compound	space group	functional	S-wave velocity of the polycrystalline material [km/s]	Debye characteristic temperature from elastic data [K]
VTa2B6	R-3m, No. 166	PBE	4.626	735.9
Al4PAs3	Pmm2, No. 25	PBE	3.549	413.7
Cu3InY4	Im-3m, No. 229	SevenNet-l3i5 (machine-learned potential)	2.033	239.1
SrBa2Si6N2O12	P3, No. 143	MACE-MPA-0+D3(BJ) (machine-learned potential)	3.271	454.0
Zn2CuNi	Pmmm, No. 47	PBEsol	2.433	356.7
CdMg4O5	Immm, No. 71	PBE	4.443	669.9
NiPtCu4Fe2	Amm2, No. 38	PET-OMat-S (machine-learned potential)	2.296	331.8
Mg3SiGe2N3P3	P31m, No. 157	PBEsol	3.586	469.0
InGaAl2O6	Cm	MACE-MPA-0 (machine-learned potential)	3.760	557.6
InScY2N4	Cm, No. 8	PBE	3.976	551.1
In2AuCu2Ag3	Pmm2, No. 25	PET-OMat-S (machine-learned potential)	1.243	159.7
Ni2GeSi	Pmm2, No. 25	LDA	2.481	367.6
B8As4Bi3Sb	I-4m2, No. 119	PET-OMat-S (machine-learned potential)	3.411	435.2
Be2Zn4Te2SSe3	Cm	PET-OMat-S (machine-learned potential)	2.425	283.6
Nb3Ta3C2N4	Cm, No. 8	PET-OMat-S (machine-learned potential)	3.895	565.7
Cd4Te3S	P-43m	PBEsol+D3(BJ)	1.384	148.3
Zn4CdS4Se	Cm	PET-MAD-S 1.6 (machine-learned potential)	2.501	301.0
SnSi2GeO8	C2	PBEsol	2.521	327.1
GaInCdSe4	P222, No. 16	MACE-MPA-0 (machine-learned potential)	1.751	189.2
Sc2AsPO8	I-4m2, No. 119	MACE-MPA-0 (machine-learned potential)	4.070	599.5
NaKSb2O6	R3, No. 146	PBEsol	2.655	360.1
Y2LiNaSe4	C2/m, No. 12	PBEsol	2.442	281.1
RuTiGe2O8	Imm2, No. 44	SevenNet-0 (machine-learned potential)	3.978	607.4
Cd10SeSTe8	Pm	Stillinger-Weber (force field)	1.947	203.1